formula, symmetry, system, functional, magnetization M [Bohr magnetons per atom]
SrFe2S4, I4/m, in the BaFe2S4 lattice, HSE03, 0.00
NbMn4In, F-43m, -, DFT (r2SCAN), 2.27